Calculated properties

With hybrid DFT (HSE06), we obtain for an Y_Hf-Ta_Hf pair in orthorhombic hafnia [Pca2_1] (charge -1, spin 1/2, about C1 symmetry, nucleus: Ta with 7 O at 1.95 to 2.29 Å, part of the defect and with the most spin) (remark: transition-metal guests' couplings missed their lab check; much of the isotropic part may be the PAW potential's error; the PAW potential made test molecules' isotropic parts too large; the electron may be partly the host's own; the orbital term is left out, and may be large; the isotropic part lacks core polarization; in a test radical the isotropic part was over 25% off the all-electron value) a ¹⁸¹Ta hyperfine matrix eigenvalue with the smallest absolute value of -398 MHz, a ¹⁸¹Ta principal hyperfine constant of second-largest magnitude of -408 MHz and a ¹⁸¹Ta hyperfine tensor principal value of largest magnitude of -632 MHz.